Simulation summary

[DFT (PBEsol)] Ba2SbBr (R-3m): elastic Debye temperature = 156.2 K
[DFT (PBEsol)] Hf2PdSi2 (C2/m): elastic Debye temperature = 372.7 K
[r2SCAN meta-GGA] Ni2Ca3Sr2 (C2/m): elastic Debye temperature = 201.3 K
[PET-MAD-S 1.6 (machine-learned potential)] Cs3H2F (I4/mmm): elastic Debye temperature = 157.0 K
[PET-MAD-S 1.6 (machine-learned potential)] In4AlP2Sb3 (Imm2): elastic Debye temperature = 240.5 K
[DFT (PBEsol)] Ba3AsClBr2 (P4/mmm): elastic Debye temperature = 192.2 K
[DFT (PBEsol)] B2 USb: elastic Debye temperature = 182.8 K
[PET-OMat-S (machine-learned potential)] Co2YbO4 (P2/m): elastic Debye temperature = 397.4 K